DFT results

[r2SCAN ΔSCF on r2SCAN+rVV10 geometries] pristine palladium (111) substrate, surface Pd atom (bonded to 9 Pd, and to Br of the adsorbate; level with the adsorbate-free surface's top heavy atom; one of 3 alike) beside reacted HBr (split into Br (on Pd) and H (on Pd)), coverage 0.95 per nm² (remark: other products may be lower): Pd 3d5/2 core-level binding energy (CLBE, Fermi-level reference, aligned to one measured peak) = 335.08 eV, Pd 3d5/2 relative binding energy (substrate line set to zero) = -0.01 eV, initial-state contribution to the Pd 3d5/2 core-level shift relative to the substrate peak = -0.15 eV, final-state component of the Pd 3d5/2 CLS (referenced to the substrate line) = 0.14 eV